compound	system	theory	remark	result
Ru(0001), with a quarter layer of O in hcp hollows (2×2)	C atom (in C2H6N; bonded to 3 H and N; C-N 1.46 Å) of the adsorbed product of the step SiMe3(NMe2) → SiMe3* + NMe2*, coverage 0.99 per nm²	PBEsol ΔSCF on r2SCAN+rVV10 geometries	its lab check passed, but had no case like this; the product may have lower forms	core-level C 1s binding energy (from the Fermi level, calibrated to one measured line) 285.28 eV
dehydrated a-SiO2 (strained, exposed Si sites, 1.4 free OH nm⁻²)	C atom (in C4H8O; bonded to H, O and C, and to O of the surface) of reacted butanal (inserted into a surface Si-O bond), coverage 0.69 per nm²	r2SCAN ΔSCF on r2SCAN+rVV10 geometries	its lab check passed, but had no case like this; one small patch, and a learned potential made the glass; the surface is metastable, as it has a lower form; other products may be lower	core-level C 1s binding energy (from the vacuum level of the adsorbate-free surface, calibrated to one measured line) 293.91 eV
adsorbate-free Cu (111) facet	C atom (bonded to 2 H and 2 C) of intact adsorbed Si(nPr)(OMe)3, coverage 0.67 per nm²	r2SCAN ΔSCF on r2SCAN+rVV10 geometries	its lab check passed, but had no case like this	core-level C 1s binding energy (from the Fermi level, calibrated to one measured line) 284.95 eV
hydroxylated monoclinic HfO2(-111) surface (2.3 terminal OH/nm², 2.3 bridging OH/nm²)	C atom (in C3H5O2; bonded to 2 H and 2 C) of reacted EtCOOH (split into C3H5O2 (on Hf) and H (on O)), coverage 0.76 per nm²	HSE06 ΔSCF on r2SCAN+rVV10 geometries	its lab check passed, but had no case like this; other products may be lower	core-level C 1s binding energy (from the vacuum level of the adsorbate-free surface, calibrated to one measured line) 290.66 eV
bare TiN(100) surface	C atom (bonded to 3 H and O) of intact adsorbed MeOH, coverage 0.86 per nm²	RPBE ΔSCF on r2SCAN+rVV10 geometries	its lab check passed, but had no case like this	core-level C 1s binding energy (from the Fermi level, calibrated to one measured line) 287.69 eV
adsorbate-free Rh (111) facet	C atom (in CH3; bonded to 3 H, and to 3 Rh of the surface) of the adsorbed product of the step InMe3 → InMe2* + Me*, coverage 1.01 per nm²	PBEsol ΔSCF on r2SCAN+rVV10 geometries	its lab check passed, but had no case like this; the product may have lower forms	core-level C 1s binding energy (from the Fermi level, calibrated to one measured line) 284.11 eV
bare monoclinic ZrO2(-111)	C atom (bonded to O and Mo, and to O of the surface) of intact adsorbed Mo(CO)6, coverage 0.75 per nm²	HSE06 ΔSCF on r2SCAN+rVV10 geometries	its lab check passed, but had no case like this	core-level C 1s binding energy (from the vacuum level of the adsorbate-free surface, calibrated to one measured line) 292.29 eV
OH- and H-passivated Si(100)-2×1 (one of each per dimer, OH lining one side of the row and H the other)	C atom (in C5H8O2; bonded to 2 C and O) of reacted acetylacetone (enol) (inserted into a surface Si-Si bond), coverage 0.85 per nm²	HSE06 ΔSCF on r2SCAN+rVV10 geometries	other products may be lower	core-level C 1s binding energy (from the vacuum level of the adsorbate-free surface, calibrated to one measured line) 290.72 eV
bare NiAl(110) surface	C atom (bonded to H, N and C; one of 2 alike) of intact adsorbed pyridine, coverage 1.08 per nm²	RPBE ΔSCF on r2SCAN+rVV10 geometries	its lab check passed, but had no case like this	core-level C 1s binding energy (from the Fermi level, calibrated to one measured line) 285.19 eV
adsorbate-free Mo (110) facet	C atom (bonded to 3 H and Si; one of 4 alike) of intact adsorbed SiMe3(NHSiMe3), coverage 0.89 per nm²	r2SCAN ΔSCF on r2SCAN+rVV10 geometries	its lab check passed, but had no case like this; the hole is probably overscreened in this small cell; a charge-transfer final state, so the main line may lie higher	core-level C 1s binding energy (from the Fermi level, calibrated to one measured line) 285.08 eV
a-InGaZnO4 (6.9 OH/nm²)	C atom (in C2H6Si; bonded to 3 H and Si; C-Si 1.88 Å) of the adsorbed product of the step O-H* + O-SiMe2(NMe2)* → (O)2SiMe2* + HNMe2 (earlier: SiMe2(NMe2)2 binds at O-H and loses NMe2 as HNMe2), coverage 0.86 per nm²	r2SCAN ΔSCF on r2SCAN+rVV10 geometries	its lab check passed, but had no case like this; one small patch, and a learned potential made the glass; the surface is metastable, as it has a lower form; the product may have lower forms	core-level C 1s binding energy (from the vacuum level of the adsorbate-free surface, calibrated to one measured line) 288.76 eV
gaseous tricarbonyl(methylcyclopentadienyl)manganese (Mn(MeCp)(CO)3)	C atom (bonded to H, 2 C and Mn; C-C 1.42 to 1.43 Å, C-Mn 2.14 Å; one of 2 alike), isolated molecule	RPBE ΔSCF on r2SCAN+rVV10 geometries	its lab check passed, but lacked some of these elements	core-level C 1s binding energy (from the vacuum level, calibrated to one measured line) 290.65 eV; core-level C 1s binding-energy shift (relative to C bonded to 4 H in gaseous CH4) -0.19 eV
amorphous Al2O3 bearing 7.2 fluorine atoms per square nanometer	C atom (bonded to 3 H and C) of intact adsorbed EtOH, coverage 0.90 per nm²	PBEsol ΔSCF on r2SCAN+rVV10 geometries	its lab check passed, but had no case like this; one small patch, and a learned potential made the glass; the surface is metastable, as it has a lower form	core-level C 1s binding energy (from the vacuum level of the adsorbate-free surface, calibrated to one measured line) 291.53 eV
gaseous triethoxyborane (B(OEt)3)	C atom (bonded to 3 H and C; one of 3 alike), isolated molecule	PBEsol ΔSCF on r2SCAN+rVV10 geometries	-	core-level C 1s binding energy (from the vacuum level, calibrated to one measured line) 290.53 eV; core-level C 1s binding-energy shift (relative to C bonded to 4 H in gaseous CH4) -0.31 eV
β-Si3N4 (0001) with surface densities of 6.0 nm⁻² for NH2 and 6.0 nm⁻² for NH	C atom (bonded to O and 2 C, and to N of the surface) of intact adsorbed hexafluoroacetylacetone (enol), coverage 0.67 per nm²	r2SCAN ΔSCF on r2SCAN+rVV10 geometries	its lab check passed, but had no case like this; at best metastable, as a reacted form is lower	core-level C 1s binding energy (from the vacuum level of the adsorbate-free surface, calibrated to one measured line) 292.02 eV
bare RuAl(110)	C atom (bonded to 3 H and N; one of 3 alike) of intact adsorbed AlH3(NMe3), coverage 1.00 per nm²	r2SCAN ΔSCF on r2SCAN+rVV10 geometries	its lab check passed, but had no case like this; partly dissociated, with a bond stretched by over 18%; the hole is probably overscreened in this small cell; a charge-transfer final state, so the main line may lie higher	core-level C 1s binding energy (from the Fermi level, calibrated to one measured line) 286.82 eV
adsorbate-free Co (0001) facet	C atom (in C7H10Pt; bonded to 3 H and C) of reacted Pt(MeCp)Me3 (split into C7H10Pt (on Co) and 2 × CH3 (on Co)), coverage 1.19 per nm²	RPBE ΔSCF on r2SCAN+rVV10 geometries	its lab check passed, but had no case like this; other products may be lower; the hole is probably overscreened in this small cell; a charge-transfer final state, so the main line may lie higher	core-level C 1s binding energy (from the Fermi level, calibrated to one measured line) 285.26 eV
O-covered Ir(111) (0.25 ML, fcc sites, 2×2)	C atom (in C5H4N; bonded to N and C, and to O of the surface) of reacted pyridine (split into C5H4N (on Ir and O) and H (on Ir)), coverage 0.98 per nm²	PBEsol ΔSCF on r2SCAN+rVV10 geometries	its lab check passed, but had no case like this; other products may be lower	core-level C 1s binding energy (from the Fermi level, calibrated to one measured line) 286.36 eV
gaseous tetrakis(diethylamido)titanium (Ti(NEt2)4)	C atom (bonded to 2 H, N and C; one of 8 alike), isolated molecule	RPBE ΔSCF on r2SCAN+rVV10 geometries	-	core-level C 1s binding energy (from the vacuum level, calibrated to one measured line) 290.55 eV; core-level C 1s binding-energy shift (relative to C bonded to 4 H in gaseous CH4) -0.29 eV
adsorbate-free W (110) facet	C atom (bonded to 3 H and Si; one of 3 alike) of intact adsorbed SiMe3Cl, coverage 0.88 per nm²	PBEsol ΔSCF on r2SCAN+rVV10 geometries	its lab check passed, but had no case like this; at best metastable, as a reacted form is lower	core-level C 1s binding energy (from the Fermi level, calibrated to one measured line) 284.35 eV
AlN(10-10) surface with every topmost Al capped by one NH2 and every topmost N by one H	C atom (in C3H9AlNO; bonded to H, O and 2 C) of the adsorbed product of the step N-AlMe(OiPr)* + NH3 → N-Al(NH2)(OiPr)* + CH4 (earlier: AlMe2(OiPr) monomer binds at N-H and loses Me as CH4), coverage 1.08 per nm²	r2SCAN ΔSCF on r2SCAN+rVV10 geometries	its lab check passed, but had no case like this; the product may have lower forms	core-level C 1s binding energy (from the vacuum level of the adsorbate-free surface, calibrated to one measured line) 290.95 eV
gaseous trimethylamine (NMe3)	C atom (bonded to 3 H and N; one of 3 alike), isolated molecule	r2SCAN ΔSCF on r2SCAN+rVV10 geometries	-	core-level C 1s binding energy (from the vacuum level, calibrated to one measured line) 291.27 eV; core-level C 1s binding-energy shift (relative to C bonded to 4 H in gaseous CH4) 0.43 eV; initial-state part of the C 1s shift (relative to C bonded to 4 H in gaseous CH4) 0.94 eV; final-state (screening) part of the C 1s shift (relative to C bonded to 4 H in gaseous CH4) -0.51 eV
gaseous N,N'-diisopropyl-N'',N''-dimethylguanidine (Hguan)	C atom (bonded to 3 N), isolated molecule	r2SCAN ΔSCF on r2SCAN+rVV10 geometries	-	core-level C 1s binding energy (from the vacuum level, calibrated to one measured line) 292.26 eV; core-level C 1s binding-energy shift (relative to C bonded to 4 H in gaseous CH4) 1.42 eV; initial-state part of the C 1s shift (relative to C bonded to 4 H in gaseous CH4) 2.70 eV; final-state (screening) part of the C 1s shift (relative to C bonded to 4 H in gaseous CH4) -1.28 eV
gaseous acetonitrile (MeCN)	C atom (bonded to N and C), isolated molecule	PBEsol ΔSCF on r2SCAN+rVV10 geometries	-	core-level C 1s binding energy (from the vacuum level, calibrated to one measured line) 292.80 eV; core-level C 1s binding-energy shift (relative to C bonded to 4 H in gaseous CH4) 1.96 eV